We ran r²SCAN on NaPaRu8P24 (Pm-3) and found that its net magnetic moment is 0.00 μB per atom. We ran r²SCAN on CuGeSiAsTe (P21/c) and found that its net magnetic moment is 0.00 μB per atom. When W4B3 (C2/m) is calculated with r²SCAN, the net magnetic moment is 0.00 μB per atom. When Sn2GeTe3 (P3m1) is calculated with r²SCAN, the net magnetic moment is 0.00 μB per atom. When BaSrScGaO5 (C2) is calculated with r²SCAN, the net magnetic moment is 0.00 μB per atom. We ran r²SCAN on PaB12 (Fm-3m) and found that its net magnetic moment is 0.00 μB per atom. We ran r²SCAN+rVV10 on Co2AlGe2 (P-3m1) and found that its net magnetic moment is 0.00 μB per atom. When CuMg5O6 (C2) is calculated with r²SCAN+U (remark: the magnetic order is undecided), the net magnetic moment is 0.03 μB per atom.